Relaxed structures from a DFT study of interstitial He at the 90° Shockley partial in C (Fd-3m)

They can include metastable forms and reference structures, such as a clean host or a free molecule. Learned potentials proposed many of the starting structures, and made any amorphous part.

The defect in the dipole's cell (C576He), relaxed in r2SCAN:
577
Lattice="12.3639 -12.4029 0.0097 13.8274 12.4029 -0.0127 0 0 10.0687" pbc="T T T"
C 12.924 -10.569 0.015
C 14.335 -10.037 0.016
C 9.912 -8.523 0.011
C 14.277 -8.493 0.012
C 11.362 -7.992 0.011
C 15.701 -7.96 0.009
C 6.921 -6.46 0.011
C 11.339 -6.44 0.009
C 15.688 -6.435 0.008
C 12.798 -5.925 0.009
C 12.817 -4.381 0.009
C 17.147 -4.409 0.007
C 14.282 -3.875 0.007
C 18.595 -3.922 0.018
C 5.401 -3.848 0.003
C 9.896 -3.842 0.005
C 18.633 -2.391 0.027
C 9.958 -2.288 0.008
C 14.348 -2.333 0.006
C 2.361 -1.814 0.015
C 11.475 -1.79 0.007
C 15.814 -1.84 0
C 2.196 -0.247 0.032
C 11.626 -0.244 0.018
C 0.708 0.264 0.014
C 4.98 0.317 0.046
C 13.11 0.26 0.005
C 13.249 1.806 0.006
C 22.376 1.761 0.004
C 4.833 1.893 0.006
C 8.996 1.93 0.018
C 14.737 2.313 0.003
C 19.266 2.271 0.035
C 23.811 2.329 0.003
C 10.429 2.377 0.007
C 19.269 3.829 0.017
C 10.485 3.902 0.005
C 14.814 3.859 0.003
C 11.933 4.395 0.003
C 16.299 4.366 0.003
C 20.761 4.358 0.005
C 7.638 5.948 -0.002
C 11.956 5.926 0.003
C 16.317 5.922 0.002
C 9.081 6.436 0.011
C 13.401 6.44 0
C 17.788 6.444 0.003
C 9.078 7.945 0.024
C 13.384 7.981 -0.002
C 17.767 8.009 -0.002
C 10.505 8.46 -0.003
C 14.822 8.505 -0.002
C 14.758 10.052 -0.003
C 11.86 10.541 -0.012
C 20.086 -1.934 0.117
C 8.774 0.447 0.174
C 20.46 -0.464 0.43
C 7.272 0.458 0.843
C 21.913 -0.457 1.089
C 6.945 1.945 1.139
C 7.661 -3.814 1.234
C 7.673 -2.233 1.204
C 9.262 -1.74 1.25
C 18.076 -0.33 1.236
C 15.276 0.239 1.248
C 24.743 0.244 1.247
C 8.326 2.475 1.249
C 5.481 4.459 1.231
C 10.751 -10.588 1.269
C 12.176 -10.052 1.272
C 12.107 -8.505 1.27
C 16.425 -8.469 1.261
C 9.149 -8.026 1.269
C 13.544 -7.982 1.269
C 9.129 -6.45 1.265
C 13.524 -6.44 1.267
C 17.842 -6.438 1.255
C 19.285 -5.955 1.265
C 6.179 -5.938 1.27
C 10.602 -5.926 1.268
C 14.97 -5.925 1.266
C 19.292 -4.456 1.277
C 10.617 -4.366 1.267
C 14.99 -4.392 1.265
C 6.169 -4.347 1.26
C 20.724 -3.97 1.314
C 12.101 -3.861 1.268
C 16.442 -3.895 1.265
C 16.499 -2.359 1.262
C 3.13 -2.321 1.274
C 12.168 -2.314 1.269
C 22.127 -1.953 1.262
C 17.95 -1.883 1.27
C 4.589 -1.761 1.283
C 13.657 -1.809 1.265
C 13.788 -0.264 1.261
C 4.436 -0.199 1.343
C 9.514 -0.19 1.312
C 2.892 0.293 1.303
C 10.971 0.282 1.284
C 19.908 1.707 1.333
C 11.1 1.832 1.27
C 15.435 1.785 1.259
C 2.712 1.855 1.268
C 21.539 2.221 1.268
C 12.563 2.329 1.266
C 16.961 2.283 1.259
C 4.1 2.404 1.259
C 17.026 3.84 1.262
C 21.495 3.82 1.26
C 12.635 3.871 1.263
C 8.346 3.96 1.258
C 18.527 4.344 1.276
C 9.785 4.426 1.263
C 14.101 4.38 1.262
C 9.8 5.936 1.268
C 14.125 5.925 1.26
C 18.532 5.926 1.265
C 11.238 6.439 1.262
C 15.585 6.442 1.26
C 11.226 7.964 1.261
C 15.566 7.995 1.258
C 12.65 8.491 1.257
C 17.02 8.527 1.258
C 12.593 10.032 1.251
C 14.004 10.566 1.254
C 13.856 12.137 1.254
C 20.724 -2.476 1.352
C 19.563 0.15 1.478
C 7.369 -0.158 2.317
C 22.496 0.195 2.441
C 6.205 2.471 2.435
C 12.926 -10.568 2.53
C 14.337 -10.035 2.533
C 9.906 -8.529 2.526
C 14.277 -8.494 2.528
C 11.36 -7.996 2.527
C 15.7 -7.968 2.525
C 6.918 -6.465 2.527
C 11.338 -6.443 2.526
C 15.687 -6.442 2.524
C 8.391 -5.924 2.521
C 12.798 -5.926 2.526
C 17.123 -5.938 2.518
C 12.818 -4.381 2.525
C 17.137 -4.428 2.523
C 8.395 -4.34 2.511
C 18.576 -3.962 2.528
C 14.283 -3.874 2.524
C 5.432 -3.818 2.523
C 9.89 -3.837 2.526
C 18.595 -2.477 2.538
C 22.83 -2.409 2.527
C 9.942 -2.278 2.531
C 14.351 -2.332 2.522
C 5.39 -2.22 2.515
C 2.352 -1.817 2.528
C 11.469 -1.786 2.533
C 15.815 -1.835 2.518
C 7.02 -1.698 2.451
C 15.939 -0.286 2.506
C 24.039 -0.295 2.481
C 2.19 -0.246 2.537
C 11.619 -0.243 2.548
C 17.399 0.186 2.477
C 0.712 0.264 2.521
C 13.113 0.261 2.533
C 17.653 1.738 2.534
C 13.252 1.806 2.526
C 22.339 1.759 2.5
C 4.808 1.942 2.525
C 8.965 1.879 2.517
C 14.742 2.312 2.521
C 23.799 2.319 2.509
C 10.415 2.354 2.525
C 10.477 3.891 2.522
C 14.816 3.859 2.52
C 6.202 3.967 2.472
C 20.756 4.347 2.525
C 11.929 4.388 2.521
C 16.303 4.367 2.52
C 7.632 4.455 2.509
C 11.953 5.922 2.52
C 16.32 5.926 2.518
C 7.639 5.954 2.52
C 9.082 6.436 2.531
C 13.399 6.438 2.518
C 17.795 6.451 2.52
C 9.08 7.941 2.546
C 13.383 7.98 2.516
C 17.778 8.026 2.515
C 10.503 8.465 2.525
C 14.82 8.503 2.515
C 14.754 10.05 2.512
C 11.853 10.544 2.507
C 19.977 -1.947 2.647
C 8.821 0.318 2.554
C 19.25 2.233 2.581
C 19.261 3.815 2.551
C 5.029 0.446 2.697
C 19.649 -0.459 2.945
C 6.52 0.454 3.376
C 18.142 -0.448 3.615
C 21.947 -0.32 3.737
C 6.848 1.933 3.67
C 10.741 -10.59 3.781
C 12.171 -10.054 3.786
C 12.105 -8.507 3.786
C 16.423 -8.464 3.788
C 9.158 -8.011 3.786
C 13.542 -7.983 3.786
C 9.135 -6.444 3.781
C 13.523 -6.442 3.785
C 17.844 -6.438 3.775
C 6.178 -5.941 3.786
C 10.605 -5.923 3.783
C 14.968 -5.928 3.783
C 19.285 -5.949 3.788
C 6.169 -4.351 3.779
C 10.62 -4.366 3.783
C 14.988 -4.397 3.783
C 19.292 -4.446 3.797
C 20.727 -3.958 3.819
C 12.104 -3.861 3.783
C 16.435 -3.904 3.781
C 7.657 -3.815 3.769
C 16.489 -2.379 3.78
C 3.12 -2.33 3.781
C 12.173 -2.315 3.785
C 7.665 -2.23 3.752
C 17.923 -1.931 3.769
C 22.093 -1.896 3.778
C 4.558 -1.762 3.778
C 13.663 -1.808 3.782
C 9.223 -1.741 3.809
C 13.799 -0.263 3.784
C 4.287 -0.192 3.84
C 15.286 0.241 3.771
C 24.735 0.245 3.751
C 2.842 0.287 3.805
C 10.921 0.288 3.819
C 11.091 1.832 3.789
C 15.44 1.787 3.78
C 2.708 1.859 3.785
C 12.562 2.327 3.782
C 16.96 2.286 3.778
C 21.584 2.29 3.789
C 4.1 2.419 3.786
C 8.29 2.395 3.759
C 17.025 3.841 3.78
C 21.524 3.847 3.78
C 8.329 3.924 3.767
C 12.635 3.871 3.78
C 18.523 4.348 3.792
C 9.775 4.407 3.779
C 14.102 4.378 3.778
C 5.484 4.456 3.752
C 9.794 5.926 3.784
C 14.125 5.923 3.777
C 18.53 5.927 3.782
C 11.236 6.432 3.779
C 15.585 6.439 3.776
C 11.226 7.957 3.777
C 15.564 7.991 3.773
C 12.65 8.49 3.773
C 17.016 8.523 3.773
C 12.594 10.034 3.768
C 14.006 10.567 3.769
C 13.86 12.137 3.759
C 20.718 -2.453 3.852
C 9.368 -0.194 3.858
C 20.128 1.723 3.857
C 20.497 0.176 3.989
C 6.428 -0.177 4.83
C 12.924 -10.569 5.048
C 9.911 -8.524 5.045
C 14.277 -8.493 5.046
C 11.362 -7.993 5.045
C 15.701 -7.96 5.043
C 6.919 -6.464 5.046
C 11.339 -6.44 5.043
C 15.688 -6.435 5.042
C 8.393 -5.928 5.037
C 12.798 -5.925 5.043
C 17.129 -5.928 5.036
C 12.818 -4.38 5.043
C 17.147 -4.409 5.042
C 8.4 -4.349 5.027
C 14.285 -3.873 5.041
C 5.401 -3.848 5.038
C 9.896 -3.843 5.04
C 22.827 -2.422 5.033
C 5.342 -2.292 5.028
C 9.958 -2.288 5.042
C 14.353 -2.33 5.04
C 2.361 -1.814 5.049
C 11.476 -1.79 5.041
C 15.826 -1.834 5.033
C 6.796 -1.724 4.962
C 15.992 -0.291 5.004
C 24.089 -0.289 5.011
C 17.549 0.192 4.964
C 22.642 0.189 4.977
C 0.708 0.264 5.048
C 13.113 0.259 5.038
C 17.696 1.738 5.012
C 13.252 1.805 5.04
C 22.371 1.761 5.038
C 4.833 1.893 5.041
C 14.743 2.313 5.037
C 23.809 2.329 5.036
C 10.429 2.377 5.041
C 6.207 2.451 4.967
C 19.267 3.814 5.05
C 10.485 3.902 5.04
C 14.816 3.858 5.037
C 6.197 3.956 5.001
C 20.756 4.349 5.039
C 7.631 4.445 5.024
C 11.933 4.395 5.038
C 16.302 4.363 5.038
C 7.638 5.947 5.032
C 11.955 5.926 5.037
C 16.319 5.921 5.036
C 9.08 6.436 5.046
C 13.401 6.44 5.035
C 17.789 6.443 5.038
C 13.384 7.981 5.033
C 17.768 8.009 5.032
C 10.503 8.462 5.031
C 14.822 8.505 5.032
C 14.758 10.052 5.031
C 11.857 10.542 5.023
C 14.336 -10.036 5.05
C 18.594 -3.925 5.053
C 18.632 -2.396 5.062
C 20.076 -1.934 5.15
C 2.196 -0.247 5.066
C 11.627 -0.245 5.052
C 4.98 0.317 5.08
C 8.996 1.93 5.052
C 19.258 2.228 5.068
C 9.077 7.946 5.058
C 8.774 0.447 5.208
C 20.405 -0.454 5.443
C 7.272 0.458 5.877
C 21.902 -0.447 6.121
C 7.673 -2.233 6.238
C 6.945 1.945 6.173
C 10.753 -10.587 6.301
C 12.177 -10.051 6.305
C 12.108 -8.505 6.303
C 16.425 -8.469 6.296
C 9.149 -8.027 6.303
C 13.544 -7.981 6.303
C 9.129 -6.45 6.299
C 13.525 -6.44 6.301
C 17.842 -6.438 6.289
C 19.285 -5.955 6.3
C 6.179 -5.939 6.304
C 10.602 -5.926 6.302
C 14.971 -5.925 6.3
C 19.292 -4.456 6.311
C 10.617 -4.366 6.301
C 14.992 -4.391 6.3
C 6.169 -4.348 6.293
C 20.723 -3.968 6.348
C 12.102 -3.861 6.302
C 16.444 -3.893 6.299
C 7.661 -3.814 6.268
C 16.504 -2.356 6.296
C 3.13 -2.321 6.309
C 12.169 -2.314 6.302
C 17.955 -1.881 6.303
C 22.119 -1.945 6.293
C 4.589 -1.761 6.317
C 13.659 -1.809 6.297
C 9.262 -1.74 6.284
C 13.794 -0.264 6.29
C 18.097 -0.321 6.267
C 9.514 -0.19 6.346
C 15.29 0.24 6.274
C 24.745 0.245 6.278
C 2.892 0.293 6.337
C 10.971 0.282 6.317
C 11.1 1.831 6.303
C 15.446 1.783 6.29
C 2.713 1.855 6.302
C 21.541 2.218 6.302
C 12.564 2.329 6.299
C 16.978 2.275 6.292
C 4.1 2.404 6.293
C 8.326 2.475 6.283
C 17.032 3.834 6.295
C 21.495 3.818 6.295
C 12.636 3.871 6.297
C 8.346 3.961 6.293
C 18.529 4.339 6.308
C 9.785 4.426 6.297
C 14.102 4.379 6.295
C 5.481 4.459 6.265
C 9.8 5.936 6.302
C 14.125 5.924 6.294
C 18.533 5.924 6.298
C 11.237 6.439 6.296
C 15.586 6.441 6.293
C 11.226 7.965 6.294
C 15.566 7.994 6.292
C 12.65 8.492 6.29
C 17.021 8.527 6.292
C 12.593 10.032 6.284
C 14.004 10.566 6.287
C 13.856 12.137 6.286
C 20.72 -2.472 6.385
C 4.436 -0.199 6.377
C 19.905 1.697 6.367
C 19.553 0.156 6.504
C 7.37 -0.158 7.351
C 8.395 -4.339 7.545
C 5.39 -2.22 7.549
C 7.02 -1.698 7.485
C 15.935 -0.286 7.536
C 24.045 -0.294 7.51
C 17.394 0.183 7.504
C 22.51 0.197 7.469
C 22.35 1.762 7.531
C 23.804 2.321 7.541
C 6.205 2.471 7.47
C 6.202 3.967 7.507
C 7.632 4.455 7.544
C 13.383 7.98 7.549
C 17.778 8.026 7.549
C 14.82 8.503 7.549
C 14.754 10.05 7.546
C 11.855 10.545 7.539
C 12.927 -10.568 7.564
C 14.337 -10.034 7.567
C 9.909 -8.527 7.559
C 14.277 -8.494 7.562
C 11.361 -7.995 7.56
C 15.7 -7.968 7.559
C 6.919 -6.463 7.561
C 11.339 -6.442 7.56
C 15.687 -6.442 7.558
C 8.392 -5.923 7.555
C 12.798 -5.926 7.56
C 17.123 -5.938 7.552
C 12.818 -4.381 7.559
C 17.137 -4.428 7.558
C 18.577 -3.962 7.562
C 14.283 -3.874 7.558
C 5.433 -3.819 7.557
C 9.89 -3.836 7.56
C 18.595 -2.478 7.571
C 22.83 -2.408 7.558
C 9.942 -2.278 7.564
C 14.35 -2.332 7.555
C 2.352 -1.817 7.562
C 11.469 -1.786 7.566
C 15.813 -1.836 7.551
C 2.19 -0.246 7.571
C 11.619 -0.243 7.58
C 0.713 0.264 7.554
C 8.821 0.318 7.588
C 13.114 0.261 7.564
C 17.655 1.736 7.576
C 13.253 1.806 7.556
C 4.808 1.942 7.56
C 8.965 1.879 7.551
C 19.261 2.236 7.616
C 14.743 2.312 7.551
C 10.415 2.354 7.559
C 19.264 3.816 7.585
C 10.477 3.891 7.556
C 14.817 3.859 7.552
C 20.758 4.35 7.559
C 11.929 4.388 7.555
C 16.303 4.366 7.552
C 11.953 5.922 7.554
C 16.321 5.926 7.551
C 7.639 5.955 7.555
C 9.082 6.437 7.565
C 13.399 6.438 7.552
C 17.796 6.45 7.553
C 9.08 7.942 7.579
C 10.503 8.466 7.557
C 19.979 -1.946 7.682
C 5.029 0.446 7.732
C 19.667 -0.461 7.973
C 6.52 0.454 8.41
C 18.093 -0.466 8.643
C 6.848 1.933 8.705
C 10.744 -10.59 8.815
C 12.173 -10.054 8.821
C 12.106 -8.507 8.82
C 16.423 -8.464 8.822
C 9.162 -8.005 8.82
C 13.542 -7.983 8.821
C 9.138 -6.441 8.815
C 13.523 -6.442 8.819
C 17.844 -6.438 8.809
C 6.178 -5.939 8.819
C 10.606 -5.921 8.817
C 14.967 -5.929 8.817
C 19.286 -5.948 8.822
C 6.169 -4.351 8.813
C 10.62 -4.365 8.817
C 14.986 -4.399 8.817
C 19.293 -4.445 8.831
C 12.104 -3.86 8.817
C 16.432 -3.906 8.816
C 7.657 -3.815 8.804
C 16.482 -2.384 8.815
C 3.12 -2.33 8.815
C 12.173 -2.315 8.819
C 7.665 -2.23 8.786
C 17.915 -1.938 8.799
C 22.102 -1.9 8.81
C 4.558 -1.762 8.813
C 13.66 -1.809 8.815
C 9.223 -1.741 8.843
C 13.793 -0.262 8.815
C 21.974 -0.326 8.762
C 15.273 0.241 8.802
C 24.739 0.245 8.784
C 2.841 0.287 8.84
C 11.091 1.832 8.822
C 15.431 1.788 8.812
C 2.708 1.859 8.82
C 12.562 2.327 8.815
C 16.946 2.291 8.812
C 21.602 2.302 8.817
C 4.1 2.419 8.82
C 8.29 2.395 8.793
C 17.022 3.845 8.813
C 8.329 3.924 8.802
C 12.635 3.87 8.814
C 21.533 3.856 8.813
C 9.775 4.408 8.813
C 14.102 4.378 8.812
C 18.523 4.352 8.825
C 5.484 4.456 8.786
C 9.794 5.927 8.818
C 14.125 5.923 8.81
C 18.53 5.928 8.815
C 11.236 6.432 8.812
C 15.585 6.439 8.81
C 11.226 7.957 8.81
C 15.564 7.992 8.807
C 12.651 8.49 8.807
C 17.016 8.523 8.807
C 12.595 10.034 8.801
C 14.007 10.567 8.803
C 13.861 12.137 8.793
C 20.729 -3.958 8.853
C 20.723 -2.452 8.886
C 4.287 -0.192 8.874
C 9.368 -0.194 8.892
C 10.922 0.289 8.852
C 20.168 1.751 8.875
C 20.562 0.166 8.998
He 19.096 0.537 9.813
C 6.428 -0.177 9.864
C 6.796 -1.724 9.997
C 15.958 -0.297 10.046
C 24.096 -0.289 10.046
C 17.452 0.173 10.009
C 22.655 0.187 10.011
C 6.207 2.451 10.002
C 6.198 3.956 10.035
C 8.395 -5.925 10.072
C 17.13 -5.928 10.071
C 8.4 -4.348 10.062
C 22.832 -2.425 10.067
C 5.342 -2.292 10.062
C 17.647 1.754 10.052
C 7.631 4.445 10.058
